First-principles data

* zinc-blende Si₀.₅Ge₀.₅, germanium–silicon divacancy (VGe–VSi), an ordered alloy, charge -1, spin 1/2, about C1 symmetry, nucleus: Ge with 3 Si at 2.39 to 2.41 Å, with the most spin: PBEsol on HSE06 geometries (remark: the ground state is unsure; sensitive to the k-mesh) atomic spin population (Voronoi partitioning) 0.101 electrons
* bare (0001)-oriented α-Al₂O₃ substrate, ordered monolayer of the carboxylic acid C13H10O2 (R-COOH → RCOO* + H*, R = biphenyl-4-yl, H* on a surface anion), 3.41 molecules per nm², 2 per cell: optB88-vdW on rev-vdW-DF2 geometries (remark: this kind of calculation missed its lab check; such changes were mostly too negative) coating-induced vacuum level shift without band bending -1.34 eV
* AlCl3 adsorbed on TiN(111), with a full layer of F in the places of the next N, coverage 1.08 per nm², intact: rev-vdW-DF2 (remark: not checked against measurements; an idealized termination; at best metastable, as a reacted form is lower in r2SCAN+rVV10) adsorption energy relative to ½ Al₂Cl₆ 0.06 eV
* perovskite-structured NaTaO₃, (001) film at -1% biaxial strain, space group Pnma: DFT (LDA) (remark: not checked against measurements) total-energy difference (strained minus stress-free cell) 13.6 meV per formula unit, ⟨σ∥⟩ (tension positive) -3.1 GPa
* neutral Cr atom interacting with a neutral Ga atom in vacuum, lowest electronic state found, the interaction energy over the bare nuclei's repulsion: scalar-relativistic r2SCAN (remark: not checked against measurements) interatomic screening function at 0.25 Å separation 0.187, interatomic screening function at 0.3 Å separation 0.145, interatomic screening function at 0.35 Å separation 0.116, interatomic screening function at 0.4 Å separation 0.0935, interatomic screening function at 0.45 Å separation 0.0726, interatomic screening function at 0.5 Å separation 0.0569
* SiO₂ (amorphous, low density), one HCl molecule, at one cell's bottleneck, in a ring of 8 Si and 8 O atoms, centred 2.35 Å from the nearest atom of the undisturbed glass, closest contact H to O 1.83 Å: transition-state theory on r2SCAN+rVV10 (remark: not checked against measurements; the glass is a bond-switching model; may hold only below about 10^5 Pa; the top is approximate, as no saddle converged; uncertain by an order of magnitude or more; a real film may be far more permeable) log10 permeability coefficient (mol m⁻¹ s⁻¹ Pa⁻¹) for that cell at 25 °C, dilute gas -27.5
* the gas-phase dissociation SiCl2(NCMe)⁺ → SiCl(NCMe) + Cl⁺, NCMe: acetonitrile: ωB97M-V//ωB97X-D3(BJ) (remark: not checked against measurements) 0 K dissociation energy 9.66 eV
* hexagonal Al₉Co₂Sr (P6/mmm), r2SCAN structure: PBEsol + Boltzmann transport with a constant mean free path (remark: the same calculation in r2SCAN missed its lab check) ordinary RH at 295 K (H ∥ a, low-field limit, negative if electron-like) 12.7 ×10⁻¹⁰ m³/C, low-field ordinary RH (295 K, H ∥ c) 6.49 ×10⁻¹⁰ m³/C, directional mean of the ordinary Hall coefficient for ωcτ ≪ 1 at 295 K (RH < 0 for electrons) 10.6 ×10⁻¹⁰ m³/C
* h-boron nitride, vacancy-hydrogen pair (V_B–Hᵢ), at the measured lattice, charge -1, spin 1/2, about C2v symmetry, nucleus: H with 1 N at 1.02 Å, part of the defect, 1.87 Å from the atom with the most spin: DD-PBE0 on HSE06 geometries ¹H isotropic hyperfine coupling constant 0.96 MHz, ¹H dipolar hyperfine coupling T (A∥ = a_iso + 2T) -7.82 MHz, atomic spin population (Voronoi partitioning) 0.021 electrons
* gas-phase ion-pair dissociation e⁻ + CoCl₂(OH₂) → CoCl(OH₂)⁺ + Cl⁻ + e⁻: CCSD(T)//ωB97X-D3(BJ) (remark: not checked against measurements) Eth (thermochemical, 0 K) 7.79 eV
* germanium (100) surface in the 2×1 reconstruction with one chlorine atom at each end of every dimer, etch step (*Ge)2(*GeCl)GeCl + MeOH(g) → (*Ge)2(*GeCl)Ge(OCH3) + HCl(g) (MeOH replacing Cl), 1.28 nm² cell: r2SCAN+rVV10 (remark: the saddle may be that of another motion) ZPE(TS) − ZPE(adsorbed reactant) -0.10 eV, ZPE correction to the transition-state energy relative to the separated reactants -0.05 eV
* amorphous In-Zn oxide (In:Zn = 2:1), O atom (bonded to 2 In and 1 Zn; 3.19 Å from the defect) at an O vacancy holding one H (charge +1; as H on metal; the missing O was bonded to 3 In; nearest metals In at 2.0 Å, In at 2.1 Å, In at 2.8 Å, In at 3.3 Å and In at 3.7 Å): DFT (r2SCAN) (remark: such values missed their lab check; a learned potential made the glass) ¹⁷O C_Q 5.18 MHz, EFG asymmetry parameter η 0.56
* gas-phase dissociative electron attachment e⁻ + ZnCl(OtBu) → ZnCl + OtBu⁻: B2GP-PLYP-D3(BJ)//ωB97X-D3(BJ) (remark: not checked against measurements) Eth (thermochemical, 0 K) 1.87 eV
* amorphous-phase InGaZnO₄, Zn atom (bonded to 4 O and 1 H; to 4 O without the defect; 1.90 Å from the defect) at an O vacancy holding one H (charge -1; as H on metal; the missing O was bonded to 1 In and 3 Zn; nearest metals In at 1.4 Å, Zn at 2.2 Å, Zn at 2.4 Å, Zn at 3.0 Å and In at 3.2 Å): DFT (r2SCAN) (remark: such values missed their lab check; a learned potential made the glass; metals trap two of the electrons, and in HSE06 such forms are almost never as stable as charge +1; includes a lasting rearrangement of the glass) nuclear quadrupole coupling constant C_Q of ⁶⁷Zn -11.9 MHz, EFG asymmetry parameter η 0.54
* a-Si₃N₄ slab terminated by NH₂ (4.3 nm⁻²) and NH (4.3 nm⁻²), reaction N-[C2H6ClSi]* + Hf(NMe2)4 → N-Hf(NMe2)3* + [C2H6ClSi]NMe2 (Hf(NMe2)4 = tetrakis(dimethylamido)hafnium) at a full inhibitor layer of dichlorodimethylsilane (bound by SiMe2Cl2 + H* → SiC2H6Cl* + HCl; 2.6 per nm²), less one molecule per cell,, 1.16 nm² cell: HSE06-D3(BJ)//r2SCAN+rVV10 (remark: not checked against measurements; a higher saddle may lie on the way; an unconfirmed saddle; its edge-sharing tetrahedra may be unusually reactive; one patch of a glass that a learned potential made; the slab has a lower form) apparent barrier (transition state vs. separated reactants) 2.16 eV, Ea from the adsorbed state 3.13 eV
* amorphous oxide with a metal composition of In:Ga:Zn = 1:3:2, H atom (neighbours Ga at 1.57 Å (which has 3 O), Zn at 1.82 Å (4 O); nearest O at 2.43 and 2.71 Å) at an O vacancy holding two H (charge +2; as one H on metal and a hydroxyl; the missing O was bonded to 2 Ga and 1 Zn; nearest metals Ga at 1.7 Å, Zn at 1.9 Å, Ga at 2.5 Å, Ga at 3.1 Å and In at 3.5 Å): LAK on r2SCAN geometries (remark: such values missed their lab check, which had only other elements; a learned potential made the glass) ²H C_Q 0.108 MHz, EFG asymmetry parameter η 0.04
* the reaction Ir(cyclo[CCH2CH2CHCHCH2CH2CH])* → Ir* + cyclo[CCH2CH2CHCHCH2CH2CH]* on Si-terminated IrSi(011) (axes b < a < c): harmonic transition-state theory on RPBE//rev-vdW-DF2 (remark: only an estimate, as no saddle converged) base-10 logarithm of the forward reaction rate constant in s⁻¹ at 200 °C -5.9, base-10 logarithm of the forward reaction rate constant in s⁻¹ at 300 °C -2.6, base-10 logarithm of the forward reaction rate constant in s⁻¹ at 400 °C -0.2, lg(k_rev/s⁻¹) at 300 °C, site-normalised, unit coverages 13.1
* rutile-type TiO₂ with 1 substitutional Nd on the Ti sublattice and 1 interstitial H per 8-formula-unit cell, lowest arrangement found, stress-free, space group P1, the ideal rutile cell's axes a ≤ b: r2SCAN+rVV10 (remark: this method missed its lab check; the rutile cell is partly reconstructed; the cell is polar, so this may be a frozen ferroelectric's response; undoped rutile TiO2 comes out much too soft) a-axis soft-mode frequency 217 cm⁻¹, b-axis soft-mode frequency 217 cm⁻¹, soft-mode frequency ωs in the c direction 121 cm⁻¹, fractional soft-mode contribution to ε_ion along a 0.47, fraction of the b-axis ionic permittivity due to the soft mode 0.33, soft-mode dielectric strength normalised to the sum over all polar phonons (E ∥ c) 0.34
* the reaction CNH2* → NH2* + C* on Ni/Si-terminated NiSi(111): harmonic transition-state theory on RPBE//rev-vdW-DF2 base-10 logarithm of the forward reaction rate constant in s⁻¹ at 200 °C 6.0, base-10 logarithm of the forward reaction rate constant in s⁻¹ at 300 °C 7.4, base-10 logarithm of the forward reaction rate constant in s⁻¹ at 400 °C 8.4
* δ-Ni₂Si(100) slab in which one Si atom 0.6 Å below the Ni-terminated surface is replaced by I, axes b < a < c, I relaxes off the site: r2SCAN+rVV10 on rescaled rev-vdW-DF2 geometries (remark: the same calculation in rev-vdW-DF2 missed its lab check on pure metals; the clean slab may be magnetic) substitutional formation energy E_f (μ_I from gaseous HI minus 1/2 H₂, μ_Si from bulk solid Si) -0.39 eV
* monoclinic HfO2 (P21/c), Si on Hf's site next to interstitial N, charge +3, C1 symmetry, local vibrational mode: the 3rd highest of 4: DFT (r2SCAN) (remark: its lab check passed, but had no case like this; may lie within the host's longitudinal optical band) harmonic ¹⁴N → ¹⁵N isotope shift for the defect N atom -9.2 cm⁻¹, ²⁸Si→³⁰Si isotope shift of the harmonic frequency for the defect's Si atom -1.0 cm⁻¹, ¹⁶O → ¹⁸O isotope shift of the harmonic frequency for an O atom 1.38 Å from the defect N atom -11.0 cm⁻¹
* reaction Ni(CH2CHCH2)(Cp)* → Ni(cyclo[CCHCHCHCH])(CH2CHCH2)* + H* on Si-terminated NiSi2(111) precovered with 5.2 I per nm², 1.15 nm² cell: RPBE//rev-vdW-DF2 (remark: the surface itself rearranges; DFT didn't follow the whole path) ETS − E(gas-phase reactant) 3.68 eV
* CN adsorbate on NbSi₂(101̄2), Si-terminated: rev-vdW-DF2 q_ads (Bader) -1.42 e, work function change upon adsorption at one adsorbate per 1.53 nm² -0.01 eV, highest harmonic wavenumber of the adsorbate 1461 cm⁻¹
* neutral Zn atom interacting with a neutral Tl atom in vacuum, lowest electronic state found, the interaction energy over the bare nuclei's repulsion: scalar-relativistic r2SCAN (remark: not checked against measurements; lacks spin-orbit coupling, which matters here) interatomic screening function at 1.1 Å separation 0.00407, interatomic screening function at 1.2 Å separation 0.00283, interatomic screening function at 1.3 Å separation 0.00197, interatomic screening function at 1.4 Å separation 0.00137, interatomic screening function at 1.5 Å separation 0.000958, interatomic screening function at 1.6 Å separation 0.000662